DFT results

[r²SCAN] InCu6Ag (P-6m2), neutral copper vacancy defect (site 1 of 2), 24-atom host supercell: near-Fermi-level density of states (DOS, window half-width ≈ 0.4 eV) = 0.275 states/eV per atom
[sX-LDA] Y6C2N (C2/m), (010) surface, 3.5 Å film: calculated electronic band gap = 0.00 eV
[GGA-PBEsol] SnAg4Au4 (I4/mmm), neutral gold vacancy defect, 27-atom host supercell: near-Fermi-level density of states (DOS, window half-width ≈ 0.4 eV) = 0.286 states/eV per atom
[optPBE-vdW] IrY2Ge (P21/m) (remark: doubtful: it includes the strain energy of another functional's geometry): ΔHf = -0.91 eV per atom